When FrTl3Cl8 [P-3m1] is calculated with r²SCAN+rVV10, the energy offset between the first and second valence bands is 0.29 eV. We ran r2SCAN on rhombohedral La-Ru-Pd-Al compound LaRuPd2Al4 [R-3m, #166] and found that its Re ε_r at 633 nm wavelength is 1.6 and its imaginary dielectric function ε_2(633 nm) is 15.